First-principles data

gas-phase dissociative electron attachment e⁻ + B(CH2SiMe3)Cl2 → BCl2⁻ + CH2SiMe3; B2GP-PLYP-D3(BJ)//ωB97X-D3(BJ) (remark: not checked against measurements); thermochemical threshold energy at 0 K: 3.37 eV